Within DFT-r2SCAN, ThVH4 (space group I41/amd) is found to have an enthalpy of formation of -0.3 eV/atom.

Gd2Al3Si (space group R-3m) was studied in DFT-r2SCAN, where its shear modulus μ equals 71 GPa and its Young modulus equals 168 GPa.

Within DFT-r2SCAN, lithium disulfide (space group Pnma) is found to have a calculated electronic band gap of 1.9 eV.

Within HSEsol, BaGa₂SiTe₆ (space group P1) is found to have an enthalpy of formation of -0.7 eV/atom.

Within DFT-r2SCAN, CoSn (space group P6/mmm) (remark: the magnetic order is undecided) is found to have a saturation magnetisation μ_0M_s of 0.00 T and an absolute spin polarisation at the Fermi level of 0.0 %.

Within HSEsol, magnesium selenide (space group P4₂/mnm) is found to have an enthalpy of formation of -1.4 eV/atom. Experimentally, MgSe (NaCl type (B1), Fm-3m) has a formation enthalpy of -272 kJ/mol (298 K).

MgSc2O4 (space group Cmc21) was studied in DFT-PBE, where its mean atomic volume equals 11 Å3/atom.

Cs₂KCd₃P₃ (space group P6̄2m) (temperature: 300) was studied in Boltzmann equation in r2SCAN, where its mean κ_lat at T = 300 K obtained by solving the phonon Boltzmann equation with r2SCAN force constants equals 0.87 W m-1 K-1.

Within r2SCAN+rVV10, Mn₂NiBe (space group Pmma) is found to have a calculated electronic band gap of 0.0 eV.

Mg2PdO4 (space group Imma) was studied in DFT-PBE, where its incompressibility equals 136 GPa.

S8O (space group Cm) was studied in r2SCAN+D4, where its enthalpy of formation equals -0.1 eV/atom.

Within optB86b-vdW, InIBr₂ (space group C2/m) is found to have a mass per unit volume of 4.19 g cm⁻³ and an energy relative to competing phases of 78 meV per atom.